Calculated properties

crystal; symmetry; theory; formation energy [eV/atom]
KPbFeOF6; P2_1/m; r²SCAN+U; -2.5
TiTa2O6; P-1; r²SCAN; -3.0
UNiSi; Pnma; r²SCAN; -0.6
Y2OCl2; C2/m; r²SCAN+rVV10; -2.8
CuV2S4; Fd-3m; r²SCAN0; -1.2
Zr2PtCu; Amm2; r²SCAN; -0.7
monoclinic BiMnO3; C2/c; B3LYP; -1.6
Ca5P3; I4/mcm; r²SCAN+rVV10; -1.2